Simulation summary

aqueous ligand substitution [Zr(OH)$_4$(H$_2$O)$_2$] + C$_2$H$_4$O$_2$ → [Zr(C$_2$H$_3$O$_2$)(OH)$_3$(H$_2$O)$_2$] + H$_2$O, ligand, in any protonation state: acetate; LC-ωPBE-D3(BJ)/SMD//B3LYP-D4 with no outer waters (remark: not checked against measurements, and ωB97M-V/SMD's mean absolute error on binding constants is 8.1 log units); log10 of the equilibrium constant at 25 °C: 5.2
a-HfSiO$_4$, reaction Si-O + H2 → Si-H + H-O of one molecule with one Si-O bond, at one 1.59 Å bond picked for a low transition state, with the attacked Si bonded to 4 O, and the leaving O to 1 Si and 1 Hf at an angle of 103° to the bond, with the molecule beside it, before it reacts; r²SCAN+rVV10 (remark: a learned potential made the glass); Bader charge of the attacked Si: 3.23 e; Bader charge of the leaving O: -1.46 e; Bader charge of the molecule's attacking H: -0.01 e; Bader charge of the transferred H: 0.02 e
clean Mo(110), HfCl4 adsorbed on a full inhibitor layer of butylphosphonic acid (bound by BuPO3H2 → PC4H10O3* + ½ H2; 5.9 per nm²), less one molecule per cell,, slab cell with a surface area of 1.54 nm²; optB88-vdW//r²SCAN+rVV10 (remark: not checked against measurements; the reference layer relaxed to a lower form); molecular adsorption energy (negative if bound): -0.53 eV
the aqueous cleavage of the Si-O bond of SiF3-OSiH3 (a cluster model of SiO2) by HO2⁻ (keeping its O-O bond), 3 further explicit waters, etchant at 1 mol/L, associative path; ωB97M-V/C-PCM//B3LYP-D4 (remark: this method missed its lab check; the change with temperature is unreliable); log10 of the Eyring rate per bond in s⁻¹ (80 °C, 1 mol/L of etchant): 2.6
amorphous Al2O3 with 7.2 OH per nm², Mo(CO)6 adsorbed on a full inhibitor layer of CF3COOH (bound by CF3COOH + OH* → C2O2F3* + H2O; 3.6 per nm²), 1.11 nm² cell; transition-state theory on ωB97M-V//r²SCAN+rVV10 (remark: not checked against measurements; one patch of a glass that a learned potential made; the slab has a lower form; with estimated vibrations); Arrhenius activation energy of molecular desorption (250 °C): 0.54 eV; log10 of the rate constant of molecular desorption in s⁻¹ (150 °C): 10.0; log10 of the rate constant of molecular desorption in s⁻¹ (250 °C): 11.2; log10 of the rate constant of molecular desorption in s⁻¹ (350 °C): 12.1
an O vacancy near the interface of amorphous Al2O3 on bixbyite In2O3(001), 4.7 Å into the bixbyite In2O3 from interface 1, total charge +2, reaction: H in the O vacancy + H on a nearby anion → the vacancy + H2; HSE06 (remark: one path at one site in one model; the H2 is bound to the site; not checked against measurements); forward barrier: 0.98 eV; reverse barrier: 0.03 eV; reaction energy (final less initial state): 0.95 eV
electron-impact dissociative attachment of SOF$_4$ gas forming SF$_4$ and O⁻; PBE0-D3(BJ)//ωB97X-D3(BJ) (remark: not checked against measurements); thermochemical threshold energy at 0 K: 2.29 eV
F⁻-induced Ge–H bond scission in the SiGe model cluster Ge(SiH$_3$)$_2$F–H in water, 3 added explicit waters, c(etchant) = 1 mol/L, along the associative path; r²SCAN-D4/SMD//B3LYP-D4 (remark: this method missed its lab check; ωB97M-V's barriers for Ge and SiGe are far above those from measured etch rates); Gibbs energy barrier at 25 °C (largest rise from the reactants or any minimum reached first): 126.4 kJ/mol; log10 of the Eyring rate per bond in s⁻¹ (25 °C, 1 mol/L of etchant): -9.4
a-InGaZnO$_4$ (cooling rate 270 K/ps), O atom (neighbours Zn at 1.98 Å (which has 4 O), Zn at 1.99 Å (5 O), In at 2.04 Å (4 O), Zn at 2.18 Å (4 O); 3.21 Å from the defect) at an O vacancy (charge +2; the missing O was bonded to 2 In and 1 Ga; nearest metals Ga at 1.9 Å, In at 2.4 Å, In at 2.6 Å, Ga at 3.5 Å and Ga at 3.5 Å); r²SCAN with a full core hole (remark: such values missed their lab check; a learned potential made the glass); shift of the onset of the O K-edge absorption (relative to the same atom without the defect): -0.85 eV; shift of the centroid of the O K-edge absorption (relative to the same atom without the defect): -0.05 eV
gas-phase reaction GeEt → Ge + Et; CCSD(T)//PBE0-D3(BJ); bond dissociation enthalpy at 298 K: 226.0 kJ/mol
splitting of chemisorbed SiHCl$_2$ into adsorbed SiCl$_2$ and a hydrogen adatom on Si-terminated C54-type TiSi$_2$(111); RPBE//rev-vdW-DF2; activation barrier from the adsorbed reactant: 0.23 eV
tetragonal P42/nmc Hf$_{0.5}$Zr$_{0.5}$O$_2$ with Ga substituting 6.25% of the cation sites and charge-compensating vacancies on 1.56% of the O sites, ε$_{xx}$ = ε$_{yy}$ = +1% referred to the polar phase's (111) plane, this phase's own lowest-energy orientation, one SQS realization, Hf$_{15}$Zr$_{15}$Ga$_2$O$_{63}$; r²SCAN+rVV10 (remark: the tetragonal cell is distorted, and is tetragonal only on average); effective coordination number of O: 3.2; mean bond length of O: 2.119 Å
CuInP2S6-type monolayer of CuInP2S6 in its polar form, the polar form is taken with its dipole pointing up, in an applied vertical field D/ε0, positive upward, atoms held fixed, steps are vacuum above minus below, without the applied field's own drop; r²SCAN+rVV10 (remark: not checked against measurements); electrostatic potential step at 2 V/nm: 1501.9 mV
O(2×2)/Ru(0001) surface with hcp-site O at 1/4 ML coverage, surface O atom (bonded to Ru, and to B of the adsorbate; 0.9 Å above the adsorbate-free surface's top heavy atom) beside reacted BCl3 (split into BCl2 (on O and Ru) and Cl (on Ru)), coverage 0.99 × 10¹⁴ cm⁻²; r²SCAN+rVV10 (remark: other products may be lower); bond length O-Ru: 2.04 Å; bond length O-B (to the adsorbate): 1.29 Å
gaseous Al(GeH3)Cl2, name: dichloro(germyl)aluminium; ωB97M-V//ωB97X-D3(BJ); Ge 4p share of the orbital emptied by vertical ionization: 42 %; Cl 3p share of the orbital emptied by vertical ionization: 29 %; H 1s share of the orbital emptied by vertical ionization: 10 %; Al 3s share of the orbital emptied by vertical ionization: 7 %; Al 3p share of the orbital emptied by vertical ionization: 5 %; share of the orbital emptied by vertical ionization that lies outside the free atoms' occupied shells: 6 %
(001)-oriented TiO$_2$/HfO$_2$ superlattice in the rutile structure, 1 and 1 cation planes in turn, stress-free, space group Cmm2, the ideal rutile cell's axes a ≤ b, single domain at 0 K and fixed strain; PBEsol (remark: the same calculation in r2SCAN+rVV10 missed its lab check; the cell is polar, so this may be a frozen ferroelectric's response; its symmetry isn't settled; undoped rutile TiO2 comes out much too soft); lowest principal static permittivity: 28.7; middle principal static permittivity: 36.6; highest principal static permittivity: 39.2
gas-phase dissociation Ge(OH)(Me-amd) → Ge(OH) + Me-amd, Me-amd: N,N'-dimethylacetamidinato; ωB97M-V//ωB97X-D3(BJ) (remark: not checked against measurements); bond dissociation energy at 0 K: 3.63 eV
gas-phase reaction AlMe2 → AlMe + Me; PBE0-D3(BJ) (remark: not checked against measurements); bond dissociation enthalpy at 298 K: 196.9 kJ/mol; reaction entropy at 298 K and 1 bar: 123 J/(mol K)
diamond cubic Si (Fd-3m), Sn on Si's site next to interstitial C, charge +1, spin 1/2, about Cs symmetry, nucleus: C with 3 Si at 1.78 to 1.83 Å, part of the defect and with the most spin; HSE06 (remark: sensitive to the k-mesh; rough, as it's sensitive to the k-mesh); principal ¹³C hyperfine value (smallest in size): 6.71 MHz; principal ¹³C hyperfine value (middle in size): 7.52 MHz; principal ¹³C hyperfine value (largest in size): 155 MHz; core-polarization part of the isotropic ¹³C hyperfine coupling: -58.4 MHz
P21/c ZrO$_2$ with 6.25% of the cations replaced by Sc and 6.25% by Nb, cell and ions relaxed to zero stress, single Zr$_{28}$Sc$_2$Nb$_2$O$_{64}$ SQS cell; PBEsol (remark: not checked against measurements); energy relative to the polar Pca21 phase: -52.9 meV per formula unit
t-HfO$_2$ (101) slab in vacuum (P42/nmc, 6 cation layers), indexed on a 3.6 × 3.6 × 5.2 Å cell, bare, doped with 1 Al for Hf and 1 F for O per 45 Å² cell, dopants in the outermost cation layer; one-shot HSE06 on r²SCAN+rVV10 orbitals and geometries (remark: not checked against measurements; the doped film is only metastable); solution energy (taking up corundum and HF and giving off monoclinic HfO2 and H2O): -0.956 eV per Al
yttrium-doped ZrO$_2$ in the polar Pca2_1 phase, Y on 6.25% of cation sites with compensating V_O on 1.56% of O sites, ε$_{xx}$ = ε$_{yy}$ = -2% referred to the polar phase's (001) plane, this phase's own lowest-energy orientation, one SQS realization, Zr$_{30}$Y$_2$O$_{63}$; r²SCAN+rVV10 (remark: not checked against measurements); energy relative to the polar Pca21 film: -24.4 meV per formula unit
quartz (SiO$_2$) (P3$_2$21), carbon-tin pair (CSi–SnSi), charge 0, atom: O with 1 C at 1.39 Å and 1 Sn at 1.95 Å, 1.4 Å from the defect; HSE06 ΔSCF on r²SCAN geometries (remark: such values missed their lab check); core-level O 1s binding-energy shift (relative to the perfect crystal): 0.04 eV
B-Ta$_2$O$_5$, chromium in an interstitial position ($\mathrm{Cr_{i}}$); HSE06 (remark: a lower state may be missing; a further charge may be stable; this method missed its lab check); lowest stable charge: 0.00 e
cubic Al (Fm-3m), free-standing [100] nanowire (d = 0.55 nm), 6-atom repeat unit; r2SCAN (remark: this method missed its lab check on elements' work functions; partly reconstructed from the ideal cut); work function: 3.79 eV
fcc Rh(100) under a thin melt-quenched SiC layer, layer of 43 atoms per nm², mean of 2 samples, 116 Å² surface cell; LAK + Boltzmann transport (remark: the same calculation in r2SCAN missed its lab check; a learned potential made the layer); diffuseness 1 - p of electron scattering (share of drift momentum lost, 0 if specular): 0.627; added resistivity times thickness per surface of a thick film: 4.14 μΩ cm nm
hydroxylated monoclinic ZrO2(-111), with 4.5 bridging OH per nm², carrying the product of O-H* + RuCp2 → O-Ru(C5H5)* + CpH, reaction Ru(C5H5)* + H2 → RuH(C5H5)* + H* (with that H on an atom that held the fragment), slab cell with a surface area of 1.33 nm²; rev-vdW-DF2//r²SCAN+rVV10 (remark: not checked against measurements; a lower path may exist; the precursor's own reaction is doubtful); activation barrier (from the adsorbed state): 0.90 eV; transition-state energy (relative to the separated reactants): 0.86 eV
cadmium-doped HfO$_2$ in the polar Pca2_1 phase, Cd on 3.12% of cation sites with compensating V_O on 1.56% of O sites, unstressed, one Hf$_{31}$CdO$_{63}$ SQS, +P to −P along the lowest unconstrained path located, 32 f.u. switched; PBEsol (remark: not checked against measurements); switching barrier: 53.4 meV per formula unit
cubic Y$_2$O$_3$, fluorine replacing oxygen (FO), charge 0, spin 1/2, about C1 symmetry, nucleus: Y with 6 O at 2.28 to 2.34 Å, 3.71 Å from the atom with the most spin; DD-PBE0 on HSE06 geometries (remark: this charge is never the stable one); net spin on the atom (in its Voronoi cell): 0.114 electrons
zinc blende ZnO doped with 16.7% Cd on the cation sites, cell and ions relaxed to zero stress, single Zn$_{40}$Cd$_8$O$_{48}$ SQS cell; HSE06 on r²SCAN+rVV10 geometries (remark: not checked against measurements); highest filled level relative to the wurtzite phase's (aligned at the anions): 0.00 eV; lowest empty level relative to the wurtzite phase's (aligned at the anions): -0.12 eV
L12 YTl$_3$, relaxed using the r2SCAN functional; r²SCAN+SOC + Boltzmann transport with a constant mean free path (remark: the same calculation in r2SCAN missed its lab check; the mean Hall coefficient's sign depends on the scattering that is assumed); ordinary weak-field Hall coefficient at 295 K (negative if electron-like): 1.07 ×10⁻¹⁰ m³/C
amorphous indium-gallium oxide (1:1 In:Ga), In atom (neighbours O at 2.06, 2.11, 2.12, 2.28 and 2.37 Å; nearest metal In at 3.20 Å; 2.33 Å from the defect) at an O vacancy (charge +1; the missing O was bonded to 2 In and 1 Ga; nearest metals In at 2.1 Å, In at 2.3 Å, Ga at 3.3 Å, In at 3.4 Å and In at 3.6 Å); HSE06 on r²SCAN geometries (remark: not checked against measurements; a learned potential made the glass; it may ionize in a larger cell; this method's Ga and In couplings were 30 to 70% too small in two measured radicals; the isotropic part lacks core polarization; this form is never the stable one in HSE06); isotropic ¹¹⁵In hyperfine coupling: 508 MHz; principal ¹¹⁵In hyperfine value (smallest in size): 499 MHz; principal ¹¹⁵In hyperfine value (middle in size): 500 MHz; principal ¹¹⁵In hyperfine value (largest in size): 526 MHz